Simulation summary

Mn2SSe2, sheet, two layers, parallel, Se over S
functional: r²SCAN+rVV10
net spin moment: 1.6 μB per atom

trigonal NbVTe4 [P-3m1], 1 + 1 superlattice
functional: LDA (VWN)
net spin moment: 0.1 μB per atom

orthorhombic Ba2CrWNi2As4 [C222], 1 + 1 superlattice
functional: GGA-PBEsol
net spin moment: 0.3 μB per atom

tetragonal Ti2MoCo [P4/mmm]
functional: r²SCAN
net spin moment: 0.1 μB per atom

tetragonal Zr4Co3Ga [P4/mmm]
functional: SOGGA11
net spin moment: 0.2 μB per atom

tetragonal FeNiAu2 [P4mm]
functional: v2-sregTM
net spin moment: 0.9 μB per atom

orthorhombic HfFeZn2Ag2 [Imm2], 1 + 1 superlattice
functional: HISS
net spin moment: 0.3 μB per atom

trigonal HfVSe4 [P-3m1], 1 + 1 superlattice
functional: MGGAC
net spin moment: 0.2 μB per atom